DFT results

| Compound | Symmetry | Case | Theory | Remark | Result |
|---|---|---|---|---|---|
| B3 AlP | - | substitutional Sb on the Al site, electrically neutral | PBEsol | from a small supercell, whose images affect the defect strongly; the force constants are rough | on-site IFC of Sb (isotropic) 8.8 eV/Å² |
| cubic BAs | - | substitutional Sb on the B site, charge state +1, 1 unpaired electron | HSE06 | from a small supercell, whose images affect the defect strongly | on-site force constant of Sb along the softest direction 17.8 eV/Å²; on-site IFC of Sb (intermediate axis) 18.8 eV/Å²; Sb self-force constant along the stiffest principal axis 18.8 eV/Å² |
| InAs | - | substitutional Sb on the As site, electrically neutral | PBEsol | the host's gap nearly or wholly closes in this functional | on-site IFC of Sb (isotropic) 8.9 eV/Å² |
| rutile SnO2 | P42/mnm | Sb on Sn's site, charge +1 | HSE06 | - | on-site force constant of Sb along the softest direction 30.3 eV/Å²; on-site IFC of Sb (intermediate axis) 34.1 eV/Å²; Sb self-force constant along the stiffest principal axis 45.0 eV/Å² |